DFT results

DFT-LDA predicts that an AbA/BcB/CaC/AbA/BcB/AbA-stacked 6-layer WSe₂ (anion positions in capital letters, lowest atomic plane first) (remark: not checked against measurements) has a lattice parameter fixed to that of the isolated monolayer of 3.252 angstrom, an out-of-plane potential difference (top minus bottom, in vacuum) of -196.7 mV and an OOP 2D polarization (positive when pointing up) of -1.742 pC/m.

r2SCAN+rVV10 gives the etch step *Ga + *NH2 + HF(g) + H2O(g) → *Ga-F + H2O(g) + NH3(g) (HF turning NH2 into NH3, with H2O as the proton's relay) on GaN(101̄0) facet whose top Ga atoms each carry one NH₂ and whose top N atoms each carry one H (0.99 nm² supercell) a zero-point correction to the activation barrier (from an intermediate) of 0.02 eV, a ZPE correction to the transition-state energy relative to the separated reactants of 0.27 eV, a ΔZPE for co-adsorption of both molecules prior to reaction of 0.17 eV and a zero-point correction ΔE_ZPE to the energy of reaction from isolated reactants to isolated products of 0.03 eV.